Calculated properties

| Crystal | Space group | System | Method | Result |
|---|---|---|---|---|
| molybdenum dinitride | P6_3/mmc, No. 194 | ε_[11-20] = +1.2%, uniaxial | r2SCAN meta-GGA | lowest zone-centre optic mode frequency (negative when imaginary) 159.0 cm^-1; κl,avg (300 K) 116.8 W/(m K); lattice contribution to the thermal conductivity normal to the c axis at 300 K 115.6 W/(m K); lattice thermal conductivity κL along c at 300 K 119.2 W/(m K); orientation-averaged phonon thermal conductivity at 300 K for isotopically pure material 160.4 W/(m K) |
| MgBiO3 | R-3, No. 148 | (10-10)-plane biaxial strain: +2% | HSE06 hybrid DFT | volume per atom 14 Å3/atom |